Computed values

We ran r2SCAN+rVV10 on V2Pd3 [I4/mmm, No. 139] (remark: doubtful: it includes the strain energy of another functional's geometry) and found that its formation energy is -0.23 eV/atom. We ran revTPSS on Hf4Ti4BiAsSb2 [Amm2] and found that its computed band gap is 0.00 eV. We ran SOGGA on AlSiS3 [P-31m, No. 162] (remark: doubtful: it includes the strain energy of another functional's geometry) and found that its formation energy is -0.82 eV/atom. When Ga4InSb5 [Imm2] is calculated with r2SCAN0, the computed smallest direct gap is 1.493 eV. We ran r²SCAN on Sn3Si7 [I-4m2, No. 119] and found that its lowest optical phonon at the zone centre (negative if imaginary) is 38.50 cm⁻¹. We ran r²SCAN on YPb2NbO6 [C2/m] and found that its volume is 14.4 Å³/atom. When SnCGeSi5 [Pmm2] (+4.5% shear strain between [001] and [010]) is calculated with GGA-PBEsol, the lowest optical phonon at the zone centre (negative if imaginary) is 65.74 cm⁻¹. We ran r²SCAN on MnFe7 [Fm-3m, No. 225] and found that its formation energy is 0.12 eV/atom.